formula  symmetry  case  experiment  theory  result
ordered Ga₀.₅Al₀.₅Ni  Fm3̄m  -  -  DFT (LDA)  density of states within about 0.2 eV of the Fermi level 0.402 states/eV per atom; mean Fermi velocity 7.447 10⁵ m/s
ZrPdTe₂S₂  P2/m  -  -  rev-vdW-DF2  density of states within about 0.2 eV of the Fermi level 0.312 states/eV per atom
B2 NiAl  Pm3̄m  -  shear modulus = 71.5 GPa (B2, 298 K), Young's modulus = 206 GPa (B2), C11 = 204.6 GPa (single crystal), C12 = 143 GPa (B2, single crystal, 298 K), C44 = 112.1 GPa (B2)  DFT-PBE  density of states within about 0.2 eV of the Fermi level 0.425 states/eV per atom; shear modulus (Hill average) 71.68 GPa; Young's modulus (Hill average) 186.9 GPa; elastic constant C11 204.4 GPa; elastic constant C12 136.1 GPa; elastic constant C44 117.2 GPa
ordered Hf₀.₇₅Zr₀.₂₅N  Cmmm  biaxially strained by -1% in the (001) plane  -  DFT-PBE  density of states within about 0.2 eV of the Fermi level 0.312 states/eV per atom; energy relative to the unstrained cell 3.966 meV/atom; mean in-plane stress, positive in tension -5.356 GPa